Simulation summary

| Compound | Space group | Case | Functional | Result |
|---|---|---|---|---|
| Ca1 F5 Fe1 | #14 | neutral iron vacancy | r2SCAN+U | total magnetic moment change ΔM upon vacancy formation 4 μB |
| Ag2MgSiS4 | Pc | - | DD-r2SCANH with spin-orbit coupling | DD-r²SCANH direct–fundamental gap difference E_g,dir − E_g 0.11 eV |